Calculated properties

MnSi2 [P4/mmm, #123] / r2SCAN / D_calc: 4.81 g/cm3 / decomposition energy ΔEd (compound minus competing phases): 44 meV/atom / cohesive energy of the solid: 4.38 eV atom⁻¹ / Fermi-level density of states: 0.35 per eV per atom [experiment: MnSi2 (tetragonal): density = 5.24 g/cm³]
W3Al2Si4 [C2, #5] / r2SCAN / D_calc: 9.54 g/cm3 / decomposition energy ΔEd (compound minus competing phases): -1 meV/atom / cohesive energy of the solid: 5.80 eV atom⁻¹ / Fermi-level density of states: 0.37 per eV per atom
W5N6 [P63/mcm] / r2SCAN / D_calc: 14.41 g/cm3 / decomposition energy ΔEd (compound minus competing phases): 10 meV/atom / cohesive energy of the solid: 6.74 eV atom⁻¹ / Fermi-level density of states: 0.07 per eV per atom
Al10Si2O19 [Pm, #6] / r2SCAN / D_calc: 3.02 g/cm3 / decomposition energy ΔEd (compound minus competing phases): 75 meV/atom / cohesive energy of the solid: 6.38 eV atom⁻¹ [experiment: Al5SiO9.5 (alloy, mullite, Pbam): density = 3.1 g/cm³ (single crystal, 298 K)]
Zn3CoFe8O16 [P-4m2, #115] / r2SCAN / D_calc: 5.34 g/cm3 / decomposition energy ΔEd (compound minus competing phases): 30 meV/atom / cohesive energy of the solid: 4.88 eV atom⁻¹
Au3PTe2S2 [Pmn21, #31], treated as non-magnetic / r2SCAN / D_calc: 7.33 g/cm3 / cohesive energy of the solid: 2.98 eV atom⁻¹
CuRh2Te4 [C2/m, #12] / r2SCAN / D_calc: 8.24 g/cm3 / decomposition energy ΔEd (compound minus competing phases): 49 meV/atom / cohesive energy of the solid: 3.76 eV atom⁻¹ / Fermi-level density of states: 0.31 per eV per atom
Zr3BeN [Cmcm, #63] / r2SCAN / D_calc: 6.10 g/cm3 / decomposition energy ΔEd (compound minus competing phases): -18 meV/atom / cohesive energy of the solid: 6.05 eV atom⁻¹ / Fermi-level density of states: 0.70 per eV per atom
Y2Sc2Tl2O [I4/mmm, #139] / HSE06 / D_calc: 7.38 g/cm3 / decomposition energy ΔEd (compound minus competing phases): -38 meV/atom
CuAsSe [Pmn21, #31] / r2SCAN / D_calc: 6.38 g/cm3 / decomposition energy ΔEd (compound minus competing phases): 109 meV/atom / cohesive energy of the solid: 3.16 eV atom⁻¹ / Fermi-level density of states: 0.39 per eV per atom [experiment: CuAsSe (Pbcn): density = 5.5 g/cm³ (single crystal, measured density)]
Mg2Al2Te5 [P-3m1, #164] / r²SCAN+rVV10 / D_calc: 4.58 g/cm3 / decomposition energy ΔEd (compound minus competing phases): 32 meV/atom / cohesive energy of the solid: 3.36 eV atom⁻¹
β1-NiZn [P4/mmm] / r2SCAN / D_calc: 8.90 g/cm3 / decomposition energy ΔEd (compound minus competing phases): -50 meV/atom / cohesive energy of the solid: 3.29 eV atom⁻¹ / Fermi-level density of states: 0.27 per eV per atom
CaFe3Al9 [C2/m] / r2SCAN / D_calc: 3.77 g/cm3 / decomposition energy ΔEd (compound minus competing phases): 1 meV/atom / cohesive energy of the solid: 3.99 eV atom⁻¹ / Fermi-level density of states: 0.34 per eV per atom
Ti6Al2H [Fm-3m, #225] / r2SCAN / D_calc: 4.27 g/cm3 / decomposition energy ΔEd (compound minus competing phases): 7 meV/atom / cohesive energy of the solid: 4.52 eV atom⁻¹ / Fermi-level density of states: 0.57 per eV per atom
BaMnO4 [Pnma] / r2SCAN / D_calc: 4.67 g/cm3 / decomposition energy ΔEd (compound minus competing phases): -19 meV/atom [experiment: density = 4.85 g/cm³]
LaGe [Cmcm, #63] / r2SCAN / D_calc: 6.52 g/cm3 / decomposition energy ΔEd (compound minus competing phases): -11 meV/atom / cohesive energy of the solid: 4.85 eV atom⁻¹ / Fermi-level density of states: 0.63 per eV per atom